{"compound": "K3NiNp2O9", "space_group": "P-3m1", "method": "r²SCAN+U", "nearest neighbours (Np–O) [Å]": 1.97, "nearest neighbours (Ni–O) [Å]": 2.10, "nearest neighbours (K–O) [Å]": 2.86}
{"compound": "SrEuAmNbO6", "space_group": "P-1", "method": "r²SCAN", "nearest neighbours (Nb–O) [Å]": 2.00, "nearest neighbours (Am–O) [Å]": 2.31, "nearest neighbours (Eu–O) [Å]": 2.42, "nearest neighbours (Sr–O) [Å]": 2.48}
{"compound": "LaCoAl5", "space_group": "P4/mmm", "method": "r²SCAN", "nearest neighbours (Co–Al) [Å]": 2.49, "nearest neighbours (La–Al) [Å]": 3.03}
{"compound": "GaAl2", "space_group": "Fddd", "method": "r²SCAN", "nearest neighbours (Ga–Al) [Å]": 2.78}
{"compound": "Ba6P3N", "space_group": "R-3", "method": "r²SCAN+rVV10", "nearest neighbours (Ba–N) [Å]": 2.75, "nearest neighbours (Ba–P) [Å]": 3.15}
{"compound": "Pd2BiAs", "space_group": "P21/c", "method": "r²SCAN", "nearest neighbours (Pd–As) [Å]": 2.52, "nearest neighbours (Pd–Bi) [Å]": 2.84}
{"compound": "SrScSb", "space_group": "P4/nmm", "method": "r²SCAN+rVV10", "nearest neighbours (Sc–Sb) [Å]": 3.07, "nearest neighbours (Sr–Sb) [Å]": 3.38}
{"compound": "Na2AgMgF6", "space_group": "P21/c", "method": "r²SCAN", "nearest neighbours (Mg–F) [Å]": 1.95, "nearest neighbours (Ag–F) [Å]": 2.08, "nearest neighbours (Na–F) [Å]": 2.22}
{"compound": "Hf6SnC", "space_group": "R-3", "method": "r²SCAN", "nearest neighbours (Hf–C) [Å]": 2.25, "nearest neighbours (Hf–Sn) [Å]": 3.10}
{"compound": "K2YPuO6", "space_group": "Fm-3m", "method": "r²SCAN", "nearest neighbours (Pu–O) [Å]": 2.00, "nearest neighbours (Y–O) [Å]": 2.24, "nearest neighbours (K–O) [Å]": 3.00}
{"compound": "TaMo", "space_group": "Pm-3m", "method": "r²SCAN", "nearest neighbours (Ta–Mo) [Å]": 2.78}
{"compound": "Rb3Pm3ZrS8", "space_group": "R-3m", "method": "r²SCAN+rVV10", "nearest neighbours (Zr–S) [Å]": 2.61, "nearest neighbours (Pm–S) [Å]": 2.80, "nearest neighbours (Rb–S) [Å]": 3.30}